Compound; Space group; Theory; Result
Zr3ON; No. 148; r2SCAN; stiffness matrix element C15 5.9 GPa
RbVP2S7; No. 5; r2SCAN+rVV10; stiffness matrix element C46 -1.0 GPa
Hf2ZnGa3; Cmmm; r2SCAN; "stiffness matrix element C11 216 GPa; stiffness matrix element C12 70.7 GPa; stiffness matrix element C13 84.8 GPa; stiffness matrix element C22 197 GPa; stiffness matrix element C23 68.4 GPa; stiffness matrix element C33 191 GPa"
C9H5N3S; No. 2; r2SCAN+rVV10; "stiffness matrix element C24 0.2 GPa; stiffness matrix element C25 2.8 GPa; stiffness matrix element C26 0.6 GPa; stiffness matrix element C34 11.8 GPa; stiffness matrix element C35 5.1 GPa; stiffness matrix element C36 3.5 GPa"
antiperovskite FeCo3N; -; r2SCAN; "stiffness matrix element C11 427 GPa; stiffness matrix element C12 139 GPa; stiffness matrix element C44 96.8 GPa"
Tutton salt Tl2Cu(SeO4)2·6H2O; -; r2SCAN; "stiffness matrix element C44 8.5 GPa; stiffness matrix element C55 14.7 GPa; stiffness matrix element C66 5.7 GPa; stiffness matrix element C15 -6.9 GPa; stiffness matrix element C25 1.3 GPa; stiffness matrix element C35 -2.5 GPa"
Fe7Ni; No. 139; r2SCAN; "stiffness matrix element C11 323 GPa; stiffness matrix element C12 97.0 GPa; stiffness matrix element C13 149 GPa; stiffness matrix element C33 261 GPa; stiffness matrix element C44 118 GPa; stiffness matrix element C66 57.3 GPa"
Dy2O3; P-3m1; r2SCAN; "stiffness matrix element C11 273 GPa; stiffness matrix element C12 156 GPa; stiffness matrix element C13 106 GPa; stiffness matrix element C33 188 GPa; stiffness matrix element C44 90.3 GPa; stiffness matrix element C14 52.7 GPa"